First-principles data

Q: What does a collision-limit estimate on r2SCAN-D4//PBE0-D3(BJ) give for the gas-phase reaction [HfPh4]2 → 2 HfPh4 (remark: not checked against measurements; at the collision or kT/h limit)?
A: The upper limit of log10 k∞ (k∞ in s⁻¹) at 200 °C is 13.0 and the upper limit of log10 k∞ (k∞ in s⁻¹) at 300 °C is 13.1.

Q: What does a collision-limit estimate on r2SCAN-D4//PBE0-D3(BJ) give for the gas-phase reaction Zr(NHtBu)(OMe)3 → Zr(OMe)3 + NHtBu (remark: not checked against measurements)?
A: The upper limit of log10 k∞ (k∞ in s⁻¹) at 200 °C is -19.7, the upper limit of log10 k∞ (k∞ in s⁻¹) at 300 °C is -12.6 and the upper limit of log10 k∞ (k∞ in s⁻¹) at 400 °C is -7.7.

Task: estimate the a collision-limit estimate on PBE0-D3(BJ) result for the gas-phase reaction TiCl3(NEtMe) → TiCl2(NEtMe) + Cl (remark: not checked against measurements).
Answer: upper limit of log10 k∞ (k∞ in s⁻¹) at 200 °C -26.7, upper limit of log10 k∞ (k∞ in s⁻¹) at 300 °C -19.0 and upper limit of log10 k∞ (k∞ in s⁻¹) at 400 °C -13.7

Task: estimate the a collision-limit estimate on r2SCAN-D4//PBE0-D3(BJ) result for the gas-phase reaction BMe2Et → BMe2 + Et (remark: not checked against measurements).
Answer: upper limit of log10 k∞ (k∞ in s⁻¹) at 200 °C -22.0, upper limit of log10 k∞ (k∞ in s⁻¹) at 300 °C -14.7 and upper limit of log10 k∞ (k∞ in s⁻¹) at 400 °C -9.5

Task: estimate the a collision-limit estimate on ωB97M-V//PBE0-D3(BJ) result for the gas-phase reaction Zr(OMe)4 → Zr(OMe)3 + OMe (remark: not checked against measurements).
Answer: upper limit of log10 k∞ (k∞ in s⁻¹) at 200 °C -31.3, upper limit of log10 k∞ (k∞ in s⁻¹) at 300 °C -22.3 and upper limit of log10 k∞ (k∞ in s⁻¹) at 400 °C -15.9

Task: estimate the a collision-limit estimate on ωB97M(2)//PBE0-D3(BJ) result for the gas-phase reaction SnMe3F → SnMe3 + F (remark: not checked against measurements).
Answer: upper limit of log10 k∞ (k∞ in s⁻¹) at 200 °C -40.3, upper limit of log10 k∞ (k∞ in s⁻¹) at 300 °C -30.3 and upper limit of log10 k∞ (k∞ in s⁻¹) at 400 °C -23.2

Task: estimate the a collision-limit estimate on r2SCAN-D4//PBE0-D3(BJ) result for the gas-phase reaction [Y(NMe2)3]2 → 2 Y(NMe2)3 (remark: not checked against measurements).
Answer: upper limit of log10 k∞ (k∞ in s⁻¹) at 200 °C -7.0, upper limit of log10 k∞ (k∞ in s⁻¹) at 300 °C -2.4 and upper limit of log10 k∞ (k∞ in s⁻¹) at 400 °C 0.9

Q: What does a collision-limit estimate on CCSD(T)//PBE0-D3(BJ) give for the gas-phase reaction B(NH2)2(NMe2) → B(NH2)2 + NMe2 (remark: not checked against measurements)?
A: The upper limit of log10 k∞ (k∞ in s⁻¹) at 200 °C is -32.3, the upper limit of log10 k∞ (k∞ in s⁻¹) at 300 °C is -23.3 and the upper limit of log10 k∞ (k∞ in s⁻¹) at 400 °C is -17.0.

Q: What does a collision-limit estimate on PBE0-D3(BJ) give for the gas-phase reaction Ru(guan)2 → Ru(guan) + guan (guan: N,N'-diisopropyl-2-dimethylamidoguanidinato) (remark: not checked against measurements; a ground state's spin is unsure)?
A: The upper limit of log10 k∞ (k∞ in s⁻¹) at 200 °C is -26.2, the upper limit of log10 k∞ (k∞ in s⁻¹) at 300 °C is -17.8 and the upper limit of log10 k∞ (k∞ in s⁻¹) at 400 °C is -11.9.

Task: estimate the a collision-limit estimate on PBE0-D3(BJ) result for the gas-phase reaction Hf(NMe2)3(OPh) → Hf(NMe2)3 + OPh (remark: not checked against measurements).
Answer: upper limit of log10 k∞ (k∞ in s⁻¹) at 200 °C -28.6, upper limit of log10 k∞ (k∞ in s⁻¹) at 300 °C -20.3 and upper limit of log10 k∞ (k∞ in s⁻¹) at 400 °C -14.4

Task: estimate the a collision-limit estimate on ωB97M(2)//PBE0-D3(BJ) result for the gas-phase reaction HfCl3(NC4H8) → HfCl3 + NC4H8 (NC4H8: pyrrolidino) (remark: not checked against measurements).
Answer: upper limit of log10 k∞ (k∞ in s⁻¹) at 200 °C -26.0, upper limit of log10 k∞ (k∞ in s⁻¹) at 300 °C -18.1 and upper limit of log10 k∞ (k∞ in s⁻¹) at 400 °C -12.6

Q: What does a collision-limit estimate on PBE0-D3(BJ) give for the gas-phase reaction Fe(CO)4(PMe3) → Fe(CO)4 + PMe3 (remark: not checked against measurements; a ground state's spin is unsure)?
A: The upper limit of log10 k∞ (k∞ in s⁻¹) at 200 °C is -1.8, the upper limit of log10 k∞ (k∞ in s⁻¹) at 300 °C is 2.1 and the upper limit of log10 k∞ (k∞ in s⁻¹) at 400 °C is 4.9.

Q: What does a collision-limit estimate on ωB97M-V//PBE0-D3(BJ) give for the gas-phase reaction SnMe3(tBu) → SnMe3 + tBu (remark: not checked against measurements)?
A: The upper limit of log10 k∞ (k∞ in s⁻¹) at 200 °C is -7.6, the upper limit of log10 k∞ (k∞ in s⁻¹) at 300 °C is -2.7 and the upper limit of log10 k∞ (k∞ in s⁻¹) at 400 °C is 0.7.

Q: What does a collision-limit estimate on r2SCAN-D4//PBE0-D3(BJ) give for the gas-phase reaction ZnCl(NHEt) → ZnCl + NHEt (remark: not checked against measurements)?
A: The upper limit of log10 k∞ (k∞ in s⁻¹) at 200 °C is -14.1, the upper limit of log10 k∞ (k∞ in s⁻¹) at 300 °C is -8.5 and the upper limit of log10 k∞ (k∞ in s⁻¹) at 400 °C is -4.5.

Task: estimate the a collision-limit estimate on ωB97M(2)//PBE0-D3(BJ) result for the gas-phase reaction BMe2(O2CH) → BMe2 + O2CH (remark: not checked against measurements).
Answer: upper limit of log10 k∞ (k∞ in s⁻¹) at 200 °C -41.0, upper limit of log10 k∞ (k∞ in s⁻¹) at 300 °C -30.3 and upper limit of log10 k∞ (k∞ in s⁻¹) at 400 °C -22.8

Q: What does a collision-limit estimate on r2SCAN-D4//PBE0-D3(BJ) give for the gas-phase reaction GeHEt3 → GeEt3 + H (remark: not checked against measurements)?
A: The upper limit of log10 k∞ (k∞ in s⁻¹) at 200 °C is -21.2, the upper limit of log10 k∞ (k∞ in s⁻¹) at 300 °C is -14.5 and the upper limit of log10 k∞ (k∞ in s⁻¹) at 400 °C is -9.8.